DFT results

- NiSb2O6 [P321]: r²SCAN+U depth of the other spin channel's band edge below the valence band maximum 0.08 eV, E_CBM(opposite spin) − E_CBM 0.02 eV
- orthorhombic Y-Ni-Ag compound YNiAg [Cmcm]: r2SCAN meta-GGA bulk modulus K 88 GPa
- rhombohedral La2AsSe [R-3m]: r²SCAN+rVV10 NN La–As separation 3.03 Å, NN La–Se separation 3.10 Å
- C14H14Cl2N2O4 [P-1]: r²SCAN+rVV10 mean Bader charge on carbon atoms 0.43 e, mean Bader charge on hydrogen atoms 0.14 e, mean Bader charge on oxygen atoms -1.21 e, mean Bader charge on nitrogen atoms -1.32 e, mean Bader charge on chlorine atoms -0.26 e
- hexagonal Hf-Co-Bi compound Hf6CoBi2 [P-62m]: r2SCAN meta-GGA interband imaginary permittivity ε″ at 3 eV 14, interband imaginary permittivity ε″ at 5 eV 12
- BaMgGaGe2 [I-4m2]: r2SCAN meta-GGA CIELAB lightness L* 77, CIELAB a* -3, b* value -6, CIE 1976 a,b chroma 6
- tetragonal Ba-Pt-Au compound Ba4Pt2Au [I-42d]: r2SCAN meta-GGA DOS at EF 0.54 per eV per atom
- triclinic CuGa6Sb7Te8Cl24 [P-1]: r²SCAN+rVV10 average Bader volume of Cu 16.6 Å^3, average Bader volume of Ga 10.9 Å^3, average Bader volume of Sb 27.1 Å^3, average Bader volume of Te 38.3 Å^3, average Bader volume of Cl 32.3 Å^3
- orthorhombic platinum sulfide PtS2 [Pnma]: r2SCAN meta-GGA atomization energy per atom with SOC 4.04 eV/atom; vs observed: PtS2 (P-3m1): cohesive energy = 4.25 eV per atom (heats of formation)
- Ba2CaPt9 [R-3m]: r2SCAN meta-GGA mean Bader charge on barium atoms 1.25 e, mean Bader charge on calcium atoms 1.52 e, mean Bader charge on platinum atoms -0.45 e
- NH4NO3 phase II: r²SCAN+rVV10 NN N–H separation 1.03 Å, NN N–O separation 1.24 Å
- Hf2VFeAl2 [Amm2]: r2SCAN meta-GGA orbital-resolved DOS at EF for Hf 5d (eV⁻¹ per Hf atom) 0.92, orbital-resolved DOS at EF for V 3d (eV⁻¹ per V atom) 0.81, orbital-resolved DOS at EF for Fe 3d (eV⁻¹ per Fe atom) 0.67, orbital-resolved DOS at EF for Al 3p (eV⁻¹ per Al atom) 0.21
- tetragonal Co-Ir compound Co8Ir [I4/mmm]: r2SCAN meta-GGA average volume per atom 11 Å3/atom
- C6H4LiNO3 [C2/c]: r²SCAN+rVV10 NN C–H separation 1.08 Å, NN C–O separation 1.25 Å, NN O–N separation 1.30 Å, nearest-neighbour C–C distance 1.38 Å, NN Li–O separation 1.89 Å
- monoclinic lead manganese bromide PbMn5Br12 [C2/m]: HSE06 hybrid DFT calculated electronic band gap 4.0 eV
- SrGeP [P4/nmm]: r²SCAN+rVV10 unscreened plasma energy of the conduction electrons 4.07 eV, lowest principal unscreened plasma frequency 2.58 eV, lowest plasmon frequency 1.44 eV, transparency bandwidth above the plasmon resonance 0.08 eV, percentage of solar radiation absorbed by an opaque slab 56 %, visible light transmission (VLT) through a 10 nm film 36 %
- trigonal Bi2Ge2Se5 [P-3m1]: r²SCAN+rVV10 bulk modulus K 40 GPa
- CrRh4CuGa2 [P4/mmm]: r2SCAN meta-GGA electric field gradient (EFG) Vzz at chromium nuclei 0.15 ×10²¹ V/m², EFG asymmetry (Cr) 0.59, Cr quadrupolar coupling constant CQ (absolute value) 0.539 MHz, highest-frequency Cr NQR line 0.284 MHz, electric field gradient (EFG) Vzz at rhodium nuclei 3.43 ×10²¹ V/m², EFG asymmetry (Rh) 0.96
- rhombohedral C21H21OP [R3]: HSE06 hybrid DFT calculated minimum direct band gap 5.04 eV, calculated SOC-corrected band gap 5.02 eV
- orthorhombic barium palladium silicide Ba2Pd5Si4 [Fmmm]: r2SCAN meta-GGA interband imaginary permittivity ε″ at 3 eV 6.2, interband imaginary permittivity ε″ at 5 eV 6.4
- tetragonal rubidium potassium bromide RbK4Br5 [I4/mmm]: r²SCAN+rVV10 electron density-of-states effective mass 0.38 m_e, Nc at room temperature 5.9e+18 per cm³, energy difference between the first and second conduction bands 0.58 eV, hole effective mass 3.6 m_e, hole density-of-states effective mass 5.8 m_e, valence band effective density of states Nv at room temperature 3.5e+20 per cm³
- Y4CBiSb [Cmcm]: r²SCAN+rVV10 DOS at EF 0.72 per eV per atom
- monoclinic K2Na2Sm4Ta2O13 [C2/c]: r²SCAN shifted to the HSE06 gap n (λ = 589 nm, E at 44° to c) 1.89, refractive index at 589 nm in a direction 18° from the a axis 1.89, refractive index nb at 589 nm 1.90
- triclinic AgTeS [P1]: r²SCAN+rVV10 elastic stiffness C11 53.2 GPa, elastic stiffness C12 45.4 GPa, elastic stiffness C13 35.9 GPa, elastic stiffness C22 62.2 GPa, elastic stiffness C23 31.3 GPa, elastic stiffness C33 51.2 GPa